[r²SCAN] Co-segregated Ir(111)/wz-AlN(000-1) coincidence interface, N-terminated, most stable site, solute coverage 1 atom per 0.77 nm², 4:3 coincidence cell, 30° rotation, AlN strained 1% and 1% (remark: an idealized interface, with no sites tried inside the AlN): smallest Co-Ir spacing around the Co solute = 2.53 Å, smallest Co-Al spacing around the Co solute = 2.74 Å, smallest Co-N spacing around the Co solute = 2.88 Å, Bader charge of the Co solute = 0.65 e, Hirshfeld magnetic moment of the cobalt solute = 2.06 Bohr magnetons, Voronoi cell volume of the Co solute = 13.8 Å^3